{"compound": "NaIn2SbTe2", "space_group": "I-4m2, No. 119", "method": "DFT-HSE06", "heat of formation [eV per atom]": -0.54}
{"compound": "InGaAl2Sb2As2", "space_group": "Cm, No. 8", "method": "LAK", "remark": "doubtful: it includes the strain energy of another functional's geometry", "heat of formation [eV per atom]": -0.34}
{"compound": "KAuSe", "space_group": "Cmcm, No. 63", "method": "DFT-PBEsol", "heat of formation [eV per atom]": -0.67}
{"compound": "SrNiCuGa", "space_group": "R3m, No. 160", "method": "AM05", "heat of formation [eV per atom]": -0.27}
{"compound": "Ir2PtAl4", "space_group": "R-3m, No. 166", "method": "DFT-PBEsol", "heat of formation [eV per atom]": -0.88}
{"compound": "NiAgIn", "space_group": "F-43m, No. 216", "method": "TM", "heat of formation [eV per atom]": 0.17}
{"compound": "BaSr2CaO4", "space_group": "Cmmm, No. 65", "method": "TPSS", "heat of formation [eV per atom]": -2.76}
{"compound": "Co4As4SeS3", "space_group": "R3, No. 146", "method": "DFT-HSE06", "heat of formation [eV per atom]": -0.46}